[r²SCAN on HSE06 geometries] A-type La2O3, (Hf_{La} + Va_{La}) complex, charge -3, spin 1/2, about C1 symmetry, nucleus: La with 7 O at 2.38 to 2.82 Å, with the most spin (remark: not fully relaxed; probably depends on the cell's size; the isotropic part lacks core polarization): ¹³⁹La Fermi contact hyperfine coupling = 15.5 MHz, anisotropic HF constant b of ¹³⁹La (defined by A∥ = a + 2b) = 6.93 MHz